First-principles data

LiCrTe2 (P-3m1) was studied in DFT (r2SCAN), where its incompressibility equals 41 GPa.
Within DFT (r2SCAN), monoclinic Ac2Si2S7 (P21/c) is found to have an incompressibility of 52 GPa.
tetragonal Co2Pd2Pt (I4/mmm) was studied in DFT (r2SCAN), where its incompressibility equals 203 GPa.
trigonal Li7Au2 (P-3m1) was studied in DFT (r2SCAN), where its incompressibility equals 33 GPa.
Within DFT (r2SCAN), cubic Th3Au3Pb4 (I-43d) is found to have an incompressibility of 92 GPa.
tetragonal NbGaAl2 (I4/mmm) was studied in DFT (r2SCAN), where its incompressibility equals 138 GPa.
triclinic AgAsS2 (P-1) was studied in DFT (PBEsol), where its incompressibility equals 25 GPa.
Y3ZnPO3F2 (R-3m) was studied in DFT (r2SCAN), where its incompressibility equals 128 GPa.
orthorhombic CeTbSe3 (Fddd) was studied in DFT (r2SCAN), where its incompressibility equals 40 GPa.
orthorhombic CsPr5Ru9Ir3Si10Sb2 (Pmm2) was studied in DFT (r2SCAN), where its incompressibility equals 96 GPa.
orthorhombic Co4ZnB4 (Immm) was studied in DFT (r2SCAN), where its incompressibility equals 224 GPa.
tetragonal CaNi2Ga2 (I4/mmm) was studied in DFT (r2SCAN), where its incompressibility equals 84 GPa.
Pb2Be8AlTaO14 (Pmc21) was studied in DFT (r2SCAN), where its incompressibility equals 205 GPa.
Within DFT (r2SCAN), trigonal Sc6Ta3C8Br (P-3m1) is found to have an incompressibility of 179 GPa.
orthorhombic Pr2ThS5 (Pnma) was studied in r2SCAN+rVV10, where its incompressibility equals 78 GPa.
tetragonal AlGe3V8O16 (P-4m2) was studied in DFT (r2SCAN), where its incompressibility equals 200 GPa.
Within DFT (r2SCAN), orthorhombic diniobium carbide (Pbcn) is found to have an incompressibility of 248 GPa.
Within DFT (r2SCAN), tetragonal Sm2ScSi2 (P4/mbm) is found to have an incompressibility of 83 GPa.
CaYAlSiO6 (Pc) was studied in DFT (r2SCAN), where its incompressibility equals 219 GPa.
Within r2SCAN+rVV10, trigonal LaMgAgAs2 (P3m1) is found to have an incompressibility of 72 GPa.
Within DFT (r2SCAN), cubic Sc17Co8Ga7 (Fm-3m) is found to have an incompressibility of 88 GPa.
Within DFT (r2SCAN), tetragonal Pt14AlGe (P4/mmm) is found to have an incompressibility of 256 GPa.
orthorhombic Ti3BO (Pnma) was studied in DFT (r2SCAN), where its incompressibility equals 200 GPa.
Within DFT (r2SCAN), orthorhombic SrHfN2 (Pna21) is found to have an incompressibility of 100 GPa.
Within DFT (r2SCAN), orthorhombic Mg3Cu3Ga8 (Immm) is found to have an incompressibility of 78 GPa.
Within DFT (r2SCAN), monoclinic La12NiBi6Se5 (C2/m) is found to have an incompressibility of 57 GPa.
Within DFT (r2SCAN), tetragonal Hf4ZrC4 (I4/m) is found to have an incompressibility of 201 GPa.
AsTe3 (R-3m) was studied in r2SCAN+rVV10, where its incompressibility equals 62 GPa.
Within DFT (r2SCAN), rhombohedral CrHf2N4 (R3m) is found to have an incompressibility of 211 GPa.
SrCrO3 (P4/mmm) was studied in DFT (r2SCAN), where its incompressibility equals 190 GPa. Measurements on SrCrO3 (perovskite, Pm-3m) find a bulk modulus of 178 GPa (298 K, high-pressure x-ray diffraction).
triclinic zinc orthovanadate (P-1) was studied in DFT (r2SCAN), where its incompressibility equals 77 GPa. As measured, Zn3V2O8 (kagome staircase) has a bulk modulus of 120 GPa (powder, 298 K, XRD compression).
Within DFT (r2SCAN), orthorhombic BaIrGa3 (Imma) is found to have an incompressibility of 85 GPa.